transition-state theory on HSE06-D3(BJ)//r²SCAN+rVV10 run on methylated amorphous SiO2 (a model of SiOCH), with 2.8 Si-CH3 and 1.4 OH per nm², reaction OH* + ethanedithiol → C2H5S2* + H2O (ethanedithiol = 1,2-ethanedithiol), 1.45 nm² cell, gas at 10 Pa (remark: r2SCAN+rVV10 missed its lab check on sticking probabilities; a lower path may exist; one patch of a glass that a learned potential made; the slab may have a lower form; with estimated vibrations) finished: log10(r_net / s⁻¹) per site at 150 °C, competing reactions neglected = -11.3, log10(r_net / s⁻¹) per site at 250 °C, competing reactions neglected = -9.2, log10(r_net / s⁻¹) per site at 350 °C, competing reactions neglected = -7.8, log10(r_net / s⁻¹) per site at 450 °C, competing reactions neglected = -6.7